Calculated properties

formula, space group, system, theory, remark, energy of substitution [eV]
GaInSc4N6, "Pm, #6", "O-for-N substitution (O_N) (next to 1 In and 5 Sc), 1-in-12 replacement", LDA, doubtful: it includes the strain energy of another functional's geometry, -2.45
TiAl3-type Pd3Ta, -, "Ag-for-Pd substitution (Ag_Pd) (site 2 of 2), 1-in-27 replacement", HSE06, -, 1.44
TiCuAg2S4, "I-42m, #121", "Cr-for-Ti substitution (Cr_Ti), 1-in-4 replacement", PBEsol, -, 1.73
Al3Pt12Nb, "P4/mmm, #123", "In-for-Al substitution (In_Al) (site 2 of 2), 1-in-6 replacement", HSE06, -, 1.28
V3B2, "P4/mbm, #127", "Y-for-vanadium substitution (Y_V) (12-fold site), 1-in-18 replacement", HSE06, doubtful: it includes the strain energy of another functional's geometry, 5.80
LaRuFeSi2, I-4m2, "Zr substituting for La, 1 in 5", r²SCAN, -, 0.83
ZnGaAlS4, I-4, "B substituting for Zn, 1 in 5", LDA, doubtful: it includes the strain energy of another functional's geometry, 3.18
Al3PAs2, "P63mc, #186", "Si-for-As substitution (Si_As) (site 1 of 2), 1-in-16 replacement", r²SCAN, doubtful, 2.41
PZT 50/50, "Cm, #8", "H-for-O substitution (H_O) (next to 2 Zr), 1-in-18 replacement", optPBE-vdW, doubtful: it includes the strain energy of another functional's geometry, 4.92
ZrHfAsP, "P63mc, #186", "Cl-for-P substitution (Cl_P), 1-in-8 replacement", PET-OMAD-S (machine-learned potential), -, 1.71
Ga6In2P7As, "R3m, #160", "Hg-for-Ga substitution (Hg_Ga) (site 6 of 6), 1-in-18 replacement", WC, doubtful: it includes the strain energy of another functional's geometry, 1.62
VBaO2H, "Pmmm, #47", "F-for-O substitution (F_O), 1-in-12 replacement", PBEsol, doubtful, -0.12
A15 niobium-tin, -, "W-for-Sn substitution (W_Sn), 1-in-8 replacement", PBEsol, -, 0.31
HfSn2Pt2S10, P3m1, "Ga substituting for Sn (site 1 of 2), 1 in 6", optB88-vdW, doubtful: it includes the strain energy of another functional's geometry, 0.02
ZnNi2RhSc4, "R-3m, #166", "Ru-for-Rh substitution (Ru_Rh), 1-in-4 replacement", PBEsol, -, 0.69
4H-germanium, -, "substitutional Ru dopant (Ru_Ge) (site 2 of 2), 1-in-32 replacement", MACE-MPA-0 (machine-learned potential), -, 1.59